First-principles data

When the (10-10) surface of LaIrAl (P-62m) (18.3 Å film) is calculated with r2SCAN, the vacuum work function is 2.43 eV.

When Ni_Cu (8-fold site) in Ca2MgCu3Sn4 (C222) (site fraction 1/9) is calculated with r2SCAN, the near-Fermi-level density of states (DOS, window half-width ≈ 0.4 eV) is 0.360 states/eV per atom.

We ran PET-OMAD-S (machine-learned potential) on BaSr3Pd(100) surface (I4mm) (6.0 Å thick film) and found that its surface energy γ is 0.31 J/m².

We ran HSE06+D3 on an isolated sheet of MoSSe (R3m) (1 layer thick) and found that its calculated Eg^dir is 2.178 eV and its direction-averaged hole mass mh (harmonic mean) is 0.542 m_e.

When an isolated sheet of IrPt2S6 (C2/m) (1 layer thick) is calculated with LDA, the near-Fermi-level density of states (DOS, window half-width ≈ 0.2 eV) is 0.707 states/eV per atom.

In experiments on bulk GeO2 (amorphous), the optical gap is 5.6 eV (absorption edge, fused glass). We ran HSE06 on the (100) surface of GeO2 (Pnma) (4.8 Å film) and found that its calculated energy band gap is 4.52 eV.

When LaAu2ZnAl (I-4m2) is calculated with HSE06 (remark: doubtful: it includes the strain energy of another functional's geometry), the ΔEf is -0.68 eV per atom.

When Nb_Hf (3-fold site) in Hf3C2Si (P63/mmc) (site fraction 1/18) is calculated with r²SCAN+D3(BJ), the substitution energy is 0.66 eV.

We ran r²SCAN+rVV10 on Sn_Ge in full-Heusler FeCo2Ge (site fraction 1/8) and found that its near-Fermi-level density of states (DOS, window half-width ≈ 0.4 eV) is 0.257 states/eV per atom, its spin polarization near the Fermi level is 14.82 %, its net spin magnetization integrated over the cell is 47.99 Bohr magnetons and its largest on-site spin moment is 3.155 Bohr magnetons.

We ran PET-OMat-S (machine-learned potential) on Mg2GeSe4 (I-42m) and found that its C44 is 18.42 GPa, its Poisson's ratio (Voigt–Reuss–Hill average) is 0.310, its polycrystalline longitudinal sound velocity is 3.374 km s⁻¹, its S-wave velocity of the polycrystalline material is 1.771 km s⁻¹ and its Debye temperature derived from elastic moduli is 193.3 K.

We ran rev-vdW-DF2 on CdHg5O6 (P-1) and found that its cell volume per atom is 16.0 Å³/atom.

When Sc2Pd12BiSb (I4/mmm) is calculated with MACE-MPA-0 (machine-learned potential), the ΔEf is -0.59 eV per atom.

When Sn2ZrS6 (C2/m) is calculated with rev-vdW-DF2, the unit-cell edge length a is 6.365 Å, the b-axis lattice constant is 3.675 Å, the c-axis lattice parameter is 17.53 Å, the crystallographic density Dx is 4.220 g/cm3, the average nearest-neighbour interatomic distance is 2.584 Å and the mean bond length at the Zr site for 6-fold coordination is 2.570 Å.

We ran r2SCAN on SrSnSeS (Cm) and found that its ΔEf is -1.42 eV per atom.

We ran PBEsol+SOC on HfMnIr2 (Fm-3m) and found that its net magnetic moment μ is 1.21 μ_B/atom.

When Sc4SnSe2S (Imma) is calculated with r2SCAN, the cell volume per atom is 21.1 Å³/atom.